{"formula": "tetragonal Ni3Pt4Cu", "sg": "#123", "case": "pressure: 5 GPa", "xc": "r²SCAN", "net spin moment [μB per atom]": 0.51}
{"formula": "Co4Pd3Ir", "sg": "Immm", "xc": "GGA-PBEsol", "net spin moment [μB per atom]": 1.07}
{"formula": "trigonal TlNiAlF6", "sg": "#149", "xc": "PBEsol+U", "net spin moment [μB per atom]": 0.22}
{"formula": "Fe2P2O7", "sg": "C2/m", "xc": "TASK", "net spin moment [μB per atom]": 0.73}
{"formula": "trigonal BaCrPO6", "sg": "#149", "xc": "vdW-DF-cx", "net spin moment [μB per atom]": 0.11}
{"formula": "Mn2O3", "sg": "Ia-3", "xc": "LDA", "net spin moment [μB per atom]": 1.40}
{"formula": "orthorhombic Fe3Ni", "sg": "#65", "xc": "LDA", "net spin moment [μB per atom]": 1.68}
{"formula": "B2 CoFe", "sg": "#221", "experiment": "saturation moment per atom = 2.35 μB (CsCl type (B2), atomically ordered)", "xc": "WC", "net spin moment [μB per atom]": 2.23}
{"formula": "tetragonal FeNi12Ag3", "sg": "#123", "xc": "r²SCAN", "net spin moment [μB per atom]": 0.66}
{"formula": "V4CdO10", "sg": "C2/m", "xc": "r²SCAN", "net spin moment [μB per atom]": 0.13}
{"formula": "Pr2S2Te", "sg": "I4/mmm", "xc": "HSE", "net spin moment [μB per atom]": 0.80}
{"formula": "rhombohedral CrMoO3", "sg": "#167", "xc": "LDA", "net spin moment [μB per atom]": 0.75}
{"formula": "tetragonal CrHfF6", "sg": "#139", "case": "pressure: 6 GPa", "xc": "N12", "net spin moment [μB per atom]": 0.50}
{"formula": "tetragonal MnCo2Al3", "sg": "#123", "xc": "r²SCAN", "net spin moment [μB per atom]": 0.45}
{"formula": "orthorhombic Ba2VO3H", "sg": "#71", "case": "pressure: 12 GPa", "xc": "AM05", "net spin moment [μB per atom]": 0.00}
{"formula": "tetragonal MnFe8Pt3Pd4", "sg": "#99", "case": "cell parameters taken from MnFe8Co3Pd4", "xc": "HSE", "net spin moment [μB per atom]": 2.02}
{"formula": "tetragonal MgCdCo2Ni2In2", "sg": "#115", "xc": "GGA-PBEsol", "net spin moment [μB per atom]": 0.12}
{"formula": "monoclinic Nd2MnIr2", "sg": "#12", "case": "cell parameters taken from La2MnIr2", "xc": "GGA-PBEsol", "net spin moment [μB per atom]": 1.35}
{"formula": "tetragonal AgCo4", "sg": "#87", "case": "+1.5% biaxial strain parallel to (001)", "xc": "r²SCAN", "net spin moment [μB per atom]": 1.47}
{"formula": "monoclinic ZrTiVS6", "sg": "#8", "xc": "LDA", "net spin moment [μB per atom]": 0.11}
{"formula": "tetragonal TiFe3Tl2", "sg": "#123", "xc": "BLYP", "remark": "doubtful", "net spin moment [μB per atom]": 0.94}
{"formula": "monoclinic Ca2RuSbO6", "sg": "#12", "xc": "r²SCAN", "net spin moment [μB per atom]": 0.10}
{"formula": "infinite-layer LaNiO2", "case": "+1.6% [001] uniaxial strain", "xc": "PBEsol+SOC", "net spin moment [μB per atom]": 0.03}
{"formula": "CsCl-type ErZn", "case": "cell parameters taken from YZn", "xc": "r²SCAN", "net spin moment [μB per atom]": 1.44}